DFT results

Ga4Pd3IrY2 (space group P-4m2), point defect v_Ga× (site 3 of 3), 30-atom cell by HSE06 => density of states within about 0.4 eV of the Fermi level 0.428 states/eV per atom
AlB2 (space group P6/mmm) by r2SCAN => density of states within about 0.4 eV of the Fermi level 0.100 states/eV per atom